Simulation summary

ordered Hf₀.₅Zr₀.₅SSe, 2D slab; PET-OMat-S+D3(BJ) (machine-learned potential); lowest q = 0 optical phonon frequency ν_opt (minus sign if imaginary) 51.90 1/cm
In3GaPSb3 in Pmm2, +2.25% biaxial strain in the (001) plane; DFT-PBEsol; lowest q = 0 optical phonon frequency ν_opt (minus sign if imaginary) 35.57 1/cm